Calculated properties

| Compound | Space group | Case | Theory | Remark | Resistivity ρ at 300 K [μΩ cm] | measured |
|---|---|---|---|---|---|---|
| ZrNi2Si2 | I4/mmm | -0.75% strain applied along the [001] axis | r2SCAN | - | 13 | - |
| LiAgCu | P3m1 | - | PBEsol | - | 6 | - |
| Ti2TaSi6 | C222 | - | r2SCAN | - | 13 | - |
| SrCa2Au | P4mm | - | PBEsol | - | 17 | - |
| Y2ZnGa3 | P3m1 | - | r2SCAN | - | 87 | - |
| Ti3Ag2Ga | P4/mmm | - | PBEsol | - | 26 | - |
| ZrGe | Cmcm | - | PBEsol | - | 21 | ZrGe (Pnma): resistivity = 61.8 μΩ cm (298 K) |
| ZrAgGa2 | P4/mmm | - | r2SCAN | - | 16 | - |
| LaCuP | P63/mmc | on the lattice of LaRhP | PBEsol | - | 56 | - |
| Zr6In2N | Fm-3m | - | PBEsol | doubtful | 418 | - |
| LaPtGa3 | I4mm | - | r2SCAN | - | 27 | - |
| Sr3In | P4/mmm | - | r2SCAN | - | 32 | - |